Simulation summary

The (001) surface plane of monoclinic Bi2Rh (12.3 Å slab) was studied in GGA-PBEsol, where its E_surf equals 0.82 J m-2.
Within r²SCAN, the (110) surface plane of tetragonal AlSc2Y in P4mm (7.0 Å slab) is found to have an E_surf of 1.14 J m-2.
The (11-20) surface of Ti2CAs in R-3m (6.3 Å film) was studied in GGA-PBEsol, where its E_surf equals 2.11 J m-2.
Within r2SCAN+SOC, the (010) surface plane of orthorhombic GaAuCa2 in Amm2 (8.2 Å slab) is found to have an E_surf of 0.78 J m-2.